Calculations on a Si atom (in C3H7Cl2Si; bonded to C and 2 Cl, and to Si of the surface) of the adsorbed product of the step Si-H* + Si(nPr)Cl3 → Si-Si(nPr)Cl2* + HCl on H/Si(100)-(2×1) (1 ML, one H per dimer atom) (coverage 0.85 per nm²) with HSE06 ΔSCF on r2SCAN+rVV10 geometries (remark: not checked against measurements; the product may have lower forms) yield a core-level Si 2p3/2 binding-energy shift (relative to Si bonded to C and 3 Cl in gaseous Si(nPr)Cl3) of -2.74 eV.
Calculations on hexafluoroacetylacetone (enol) adsorbed on fluorinated monoclinic HfO2(-111), with 18.3 F per nm² (coverage 0.76 per nm², intact) with r2SCAN+rVV10 (remark: the surface is metastable, as it has a lower form; a bond of the surface opens) yield a Q_Bader(adsorbate), net of 0.07 e and a change in vacuum level on adsorption of -0.57 eV.
Calculations on the three-pulse thermal ALD process for IrAl with Ir(CH2CHCH2)(CO)3 first, Al(CH3)3 second and H2 third on Al- and Ir-co-terminated IrAl(110) (doses: 10 Pa for 2 s then 100 Pa for 10 s then 100 Pa for 10 s, with 5 s purges) with a mean-field microkinetic model on RPBE//rev-vdW-DF2 (worse than guessing on published processes) (remark: this model missed its lab check; growth from the precursor alone may be false; the model has no sink for the precursor's carbon, so any that stays limits growth; no growth of IrAl, with solid C favoured; that may be false, as this functional puts deposition too far uphill) yield a net number of Al atoms deposited per unit area per cycle at 100 °C of 0.00 atoms/nm² and a net number of Ir atoms deposited per unit area per cycle at 100 °C of 0.00 atoms/nm².
Calculations on Ti on Si's site next to interstitial H in beta-Si3N4 (space group P63/m) (charge +1, atom: Ti with 4 N at 1.85 to 2.00 Å and 1 H at 2.27 Å, part of the defect) with r2SCAN ΔSCF (remark: such values missed their lab check, which had only other elements) yield a Ti 2p BE shift referenced to the titanium-on-silicon defect with charge 0 of 0.73 eV, an initial-state Ti 2p binding-energy shift with respect to the Ti_Si defect with charge 0 of 0.82 eV and a final-state component of the Ti 2p CLS (vs. Ti_Si with q = 0) of -0.09 eV.
With LAK + Boltzmann transport with a constant mean free path, we obtain for YPt2Si2 (space group #129) (r2SCAN structure) (remark: the same calculation in r2SCAN missed its lab check) a weak-field ordinary Hall coefficient at 295 K with the magnetic field along the a axis of 0.837 ×10⁻¹⁰ m³/C, an ordinary weak-field Hall coefficient at 295 K with the field along the c axis (negative for electron-like carriers) of 1.35 ×10⁻¹⁰ m³/C and a directional mean of the ordinary Hall coefficient for ωcτ ≪ 1 at 295 K (RH < 0 for electrons) of 1.01 ×10⁻¹⁰ m³/C.
With PBEsol, we obtain for In-doped tetragonal (P42/nmc) ZrO2 with In on 6.25% of cation sites and compensating vacancies on 1.56% of O sites (clamped to the polar phase's (111) plane at +2% biaxial strain, in its own lowest orientation, one quasi-random Zr30In2O63 cell) (remark: not checked against measurements; the tetragonal cell is distorted, and is tetragonal only on average) a calculated bandgap energy (counting any defect levels) of 3.50 eV.
Calculations on an O atom (bonded to 2 In and 2 Zn; 3.57 Å from the defect) at interstitial H (charge -1; as H on metal; nearest metals In at 1.8 Å, Ga at 2.8 Å, In at 3.1 Å, In at 3.1 Å and Zn at 3.2 Å) in low-density a-InGaZnO4 model with ρ = 4.75 g·cm⁻³ with r2SCAN (remark: not checked against measurements; a learned potential made the glass; usually not the lowest form at this charge; without the cell's charged background, about 0.2 eV higher per unit of positive charge; with the core hole its sign may differ) yield an initial-state O 1s core-level binding energy shift relative to the O average in the defect-free film of -0.52 eV and an O 1s binding energy shift in the initial-state approximation, relative to the same atom without the defect of -0.21 eV.
With B2GP-PLYP-D3(BJ)//ωB97X-D3(BJ), we obtain for the gas-phase dissociation ZnCl(dmae) → Zn(dmae) + Cl (dmae: 2-dimethylaminoethoxo) (remark: not checked against measurements) a bond dissociation energy at 0 K of 4.66 eV.
With scalar-relativistic CCSD(T), we obtain for a free pair of neutral neon and chlorine atoms (lowest electronic state found, relative to the separate atoms) (remark: not checked against measurements) an interaction potential at an internuclear distance of 0.45 Å of 624.3 eV, an interaction potential at an internuclear distance of 0.5 Å of 480.4 eV, an interaction potential at an internuclear distance of 0.6 Å of 271.4 eV, an interaction potential at an internuclear distance of 0.7 Å of 155.0 eV, an interaction potential at an internuclear distance of 0.8 Å of 92.03 eV and an interaction potential at an internuclear distance of 0.9 Å of 57.08 eV.
Calculations on Cl on Si's site in FeSi-type RuSi (space group P213) with r2SCAN yield a number of unpaired electrons per defect of charge +1 of 0.0, a number of unpaired electrons per defect of charge 0 of 1 and a μ_Cl in the PAW sphere at defect charge state q = 0 of 0.01 μB.
Calculations on a Cl atom (bonded to 3 W of the surface) of reacted SiMe3Cl (split into C3H9Si (on W) and Cl (on W)) on clean W(110) (coverage 0.88 per nm²) with r2SCAN+rVV10 (remark: other products may be lower) yield a shortest adsorbate–surface Cl–W distance of 2.49 Å, a longest Cl–W bond length to the surface of 2.59 Å and a height above the topmost non-hydrogen atom of the adsorbate-free surface of 1.9 Å.
Calculations on electron attachment to an isolated Pb(OH)2 molecule with dissociation into neutral Pb(OH) and the OH⁻ anion with r2SCAN-D4//ωB97X-D3(BJ) (remark: not checked against measurements) yield a thermodynamic energy threshold E_thr at 0 K of 1.75 eV.